Computed values

Mn4FeCo3Al4 (I4mm, no. 107) by DFT-PBEsol => mass per unit volume 6.868 g cm⁻³, mean NN distance 2.390 Å, lattice constant a 3.909 Å, lattice parameter c 17.73 Å, mean interatomic distance between iron and its 8 nearest neighbouring atoms 2.445 Å, mean interatomic distance between cobalt and its 8 nearest neighbouring atoms 2.434 Å
KMgSbBr5Cl (P1, no. 1) by DFT-HSE06 => mass per unit volume 3.290 g cm⁻³, mean NN distance 2.702 Å, lattice constant a 7.018 Å, cell parameter along the b axis 7.041 Å, lattice parameter c 7.275 Å, mean interatomic distance between chlorine and its 2 nearest neighbouring atoms 2.601 Å
HfZr2S2TeSe3 (Cm, no. 8) by r2SCAN+D3(BJ) => mass per unit volume 5.682 g cm⁻³, mean NN distance 2.627 Å, lattice constant a 14.19 Å, cell parameter along the b axis 3.773 Å, lattice parameter c 8.963 Å, lattice angle β of the conventional cell 105.9 deg
Mn2Al5Ga (Cmmm, no. 65) by DFT-r2SCAN => mass per unit volume 4.670 g cm⁻³, mean NN distance 2.659 Å, lattice constant a 5.327 Å, cell parameter along the b axis 7.892 Å, lattice parameter c 5.320 Å, mean interatomic distance between aluminum and its 12 nearest neighbouring atoms 2.705 Å
Pt6TeSe5 (R32, no. 155) by DFT-r2SCAN => mass per unit volume 11.99 g cm⁻³, mean NN distance 2.573 Å, lattice constant a 6.982 Å, lattice parameter c 16.66 Å, mean interatomic distance between tellurium and its 6 nearest neighbouring atoms 2.714 Å, mean interatomic distance between selenium and its 6 nearest neighbouring atoms 2.716 Å
HfV3Bi2 (Cmcm, no. 63) by DFT-r2SCAN (remark: doubtful) => mass per unit volume 10.02 g cm⁻³, mean NN distance 2.737 Å, lattice constant a 6.079 Å, cell parameter along the b axis 13.42 Å, lattice parameter c 6.087 Å, mean interatomic distance between vanadium and its 4 nearest neighbouring atoms 2.658 Å
GaAlSTeSe (P1) by DFT-r2SCAN => mass per unit volume 4.161 g cm⁻³, mean NN distance 2.339 Å, lattice constant a 6.800 Å, cell parameter along the b axis 6.833 Å, lattice parameter c 6.916 Å, mean interatomic distance between selenium and its 3 nearest neighbouring atoms 2.462 Å
YScPd4Cu2 (Cmmm, no. 65) by DFT-r2SCAN => mass per unit volume 8.856 g cm⁻³, mean NN distance 2.782 Å, mean interatomic distance between scandium and its 12 nearest neighbouring atoms 2.820 Å, mean interatomic distance between yttrium and its 12 nearest neighbouring atoms 2.859 Å
V5Ru (Cmmm, no. 65) by DFT-r2SCAN => mass per unit volume 7.453 g cm⁻³, mean NN distance 2.555 Å, lattice constant a 4.264 Å, cell parameter along the b axis 12.53 Å, lattice parameter c 2.967 Å, mean interatomic distance between vanadium and its 8 nearest neighbouring atoms 2.579 Å
Na2PbGeCl6 (R3, no. 146) by DFT-PBEsol => mass per unit volume 3.338 g cm⁻³, mean NN distance 2.677 Å, lattice constant a 7.074 Å, lattice parameter c 18.55 Å, mean interatomic distance between sodium and its 6 nearest neighbouring atoms 2.813 Å
ScGaAlInN4 (Pm, no. 6) by DFT-r2SCAN => mass per unit volume 5.031 g cm⁻³, mean NN distance 1.958 Å, lattice constant a 5.422 Å, cell parameter along the b axis 3.325 Å, lattice parameter c 5.722 Å, lattice angle β of the conventional cell 90.18 deg
CsAg2Br2Cl (Ama2) by DFT-r2SCAN => mass per unit volume 4.503 g cm⁻³, mean NN distance 2.815 Å, lattice constant a 5.793 Å, cell parameter along the b axis 13.54 Å, lattice parameter c 10.23 Å, mean interatomic distance between bromine and its 2 nearest neighbouring atoms 2.738 Å
ScIn3Ga2Al4N10 (C2) by DFT-HSE06 => mass per unit volume 5.220 g cm⁻³, mean NN distance 1.974 Å, lattice constant a 4.607 Å, cell parameter along the b axis 23.30 Å, lattice parameter c 4.606 Å, lattice angle β of the conventional cell 90.06 deg
TaNb2HfO8 (Pmmm, no. 47) by DFT-r2SCAN => mass per unit volume 7.769 g cm⁻³, mean NN distance 2.033 Å, lattice constant a 3.023 Å, cell parameter along the b axis 6.857 Å, lattice parameter c 6.941 Å, mean interatomic distance between niobium and its 6 nearest neighbouring atoms 2.062 Å
Ba4NaAgLi2Te4F4 (I-42m) by DFT-HSE06 => mass per unit volume 5.181 g cm⁻³, mean NN distance 2.779 Å, lattice constant a 6.424 Å, lattice parameter c 19.89 Å, mean interatomic distance between silver and its 8 nearest neighbouring atoms 3.037 Å, mean interatomic distance between sodium and its 8 nearest neighbouring atoms 3.075 Å
Lu3NbO7 (Cmcm, no. 63) by DFT-HSE06 => mass per unit volume 8.726 g cm⁻³, mean NN distance 2.063 Å, lattice constant a 10.39 Å, cell parameter along the b axis 7.246 Å, lattice parameter c 7.377 Å, mean interatomic distance between lutetium and its 4 nearest neighbouring atoms 2.250 Å